{"formula": "Ti8C3ON3", "sg": "R-3m", "xc": "r²SCAN", "absorptive part of the interband relative permittivity at 0.5 eV": 49, "absorptive part of the interband relative permittivity at 0.75 eV": 44, "absorptive part of the interband relative permittivity at 1 eV": 31, "absorptive part of the interband relative permittivity at 1.25 eV": 25, "absorptive part of the interband relative permittivity at 1.5 eV": 22, "absorptive part of the interband relative permittivity at 2 eV": 13}
{"formula": "tetragonal RhCeSi₃", "sg": "I4mm", "xc": "r²SCAN", "absorptive part of the interband relative permittivity at 3 eV": 16, "absorptive part of the interband relative permittivity at 5 eV": 9.3}
{"formula": "orthorhombic GaPt₃La₄", "sg": "Pmm2", "xc": "r²SCAN", "absorptive part of the interband relative permittivity at 3 eV": 11, "absorptive part of the interband relative permittivity at 5 eV": 8.5}
{"formula": "trigonal Ta₂CuS₄", "sg": "P3m1", "xc": "r2SCAN+rVV10", "absorptive part of the interband relative permittivity at 0.5 eV": 5.1, "absorptive part of the interband relative permittivity at 0.75 eV": 0.01, "absorptive part of the interband relative permittivity at 1 eV": 2.1, "absorptive part of the interband relative permittivity at 1.25 eV": 4.7, "absorptive part of the interband relative permittivity at 1.5 eV": 1.5, "absorptive part of the interband relative permittivity at 2 eV": 4.1}